Within LDA, Ba2NF (R-3m) is found to have an atomic volume of 21.6 Å³ per atom.

FeCo2Zn (No. 225) was studied in r2SCAN, where its atomic volume equals 11.4 Å³ per atom.

CoAlRuCu (No. 139) was studied in PET-OMat-S (machine-learned potential), where its bulk modulus B equals 156 GPa.

Ge2W (I4/mmm) was studied in WC, where its density of electronic states g(E) within roughly 0.2 eV on either side of the Fermi level equals 0.277 states/eV per atom and its average Fermi velocity equals 4.563 10⁵ m/s.

Within PBEsol, Mg2RuGa (P63/mmc) is found to have a density of electronic states g(E) within roughly 0.2 eV on either side of the Fermi level of 0.493 states/eV per atom.

Within rSCAN, ZrTaGa4Al6 (No. 121) is found to have a density of electronic states g(E) within roughly 0.4 eV on either side of the Fermi level of 0.377 states/eV per atom.

LaFe2 (No. 227) was studied in PBEsol, where its density ρ equals 8.615 g/cm3, its mean nearest-neighbour distance equals 2.723 angstrom, its unit-cell edge length a equals 7.284 angstrom and its average of the 16 shortest interatomic distances from the La site equals 3.053 angstrom.

Within PBEsol, GaAlPSb (No. 115) (at 6 GPa) (remark: without LO-TO splitting) is found to have an ω_max(Γ) of 433 cm^-1.

Ir2CuZn (No. 99) was studied in PBEsol, where its stiffness matrix element C13 equals 179.6 GPa, its stiffness matrix element C33 equals 229.0 GPa, its stiffness matrix element C44 equals 118.7 GPa, its Hill-averaged Poisson ratio equals 0.301, its longitudinal wave velocity of the polycrystalline aggregate equals 4.703 km s⁻¹ and its transverse acoustic velocity vT in polycrystalline form equals 2.508 km s⁻¹.

Ag3ScCl6 (R-3) was studied in PBEsol, where its computed band gap equals 2.59 eV.

Within HSE06, zinc-blende GaSb (F-43m) (+1% biaxial strain in the (001) plane) is found to have an atomic volume of 29.2 Å³ per atom.

Within r2SCAN, Cu2In4BiSbTe4 (No. 21) is found to have a formation energy of -0.28 eV atom⁻¹.

Sr2Au2ZnSi5 (No. 38) (-0.5% [100] uniaxial strain) was studied in r2SCAN, where its distance from Zn to its farthest first-shell neighbor equals 2.610 angstrom and its mean ε_trans equals 0.149 %.

Within HISS, In4BP4As (No. 119) (at 1 GPa) is found to have a computed band gap of 1.10 eV.

Within PBEsol+SOC, V2FePd5 (No. 139) (lattice fixed to that of Co2FePd5) is found to have a magnetization M of 0.47 μB/atom.

Within LDA+SOC, TaSe2H (No. 160) (lattice fixed to that of TaS2H) is found to have a computed Eg (direct) of 1.691 eV.